First-principles data

(-111) surface of monoclinic ZrO2, originally clean, then Cl-substituted (O replaced by 2 Cl, 3.0 per nm²), recoil ejection of ZrCl from the surface, kick along the outward surface normal applied to ZrCl as a unit, bridging ligands included, 4 Zr-O, 1 Zr-Cl and 1 Cl-Zr surface bonds, Zr 2.35 Å beneath the topmost atom, 1.33 nm² supercell, T = 0 K
functional: DFT-r2SCAN
mean length of its Zr–O bonds with the surface prior to the kick: 2.05 Å
pre-recoil Zr–Cl bond distance between the kicked species and the surface: 2.77 Å
pre-recoil Cl–Zr bond distance between the kicked species and the surface: 2.65 Å
Zr-Cl interatomic distance within the group, before the kick: 2.56 Å
Σq_Bader of the group before the kick: 1.89 e
QTAIM charge of the kicked Zr atom prior to the kick: 2.56 e